AgCuS (space group #63), -3% biaxial strain parallel to (001); r²SCAN (remark: without LO-TO splitting); top zone-centre optical mode: 329 cm-1
Hf$_{2}$Co$_{2}$Ag (space group #127); r2SCAN+rVV10 (remark: doubtful: the k-mesh, or the interpolation on it, may be too coarse); density of states N(E) averaged over approximately E$_{F}$ ± 0.2 eV: 0.674 states/eV per atom
CuMnO$_{2}$ (space group #2), +1% biaxial strain parallel to (001); GGA-PBEsol (remark: doubtful); orientationally averaged effective hole mass (harmonic average): 2.532 m_0
BaCu$_{2}$SiSe$_{4}$ (space group #23), -0.8% uniaxial deformation along [100]; GGA-PBEsol; E$_{strained}$ − E$_{unstrained}$: 0.322 meV atom⁻¹; axial stress under uniaxial loading (tensile positive): -0.479 GPa